First-principles data

| Compound | Space group | System | Theory | Remark | Result |
|---|---|---|---|---|---|
| CsCu3S2 | P-3m1, trigonal | Cl on the S site, substituted fraction x = 1/12 | DFT (r2SCAN) | - | energy of substitution 1.5 eV |
| InGaAl3N5 | Cm, monoclinic | Zn on the Al site (site 2 of 3), substituted fraction x = 1/9 | PET-MAD-S 1.6 (machine-learned potential) | - | energy of substitution 4.0 eV |
| CaMg2Cu2 | I4/mmm, tetragonal | (100) surface plane, slab thickness = 4.2 Å | hybrid DFT (HSE06) | doubtful | work function Φ 3.3 eV |
| Au3Ag2In3 | C2/m, monoclinic | neutral Ag self-interstitial, 24-site supercell, all Δμ = 0 relative to the elemental phases | r²SCAN+SOC | doubtful: it includes the strain energy of another functional's geometry | E_f 0.7 eV |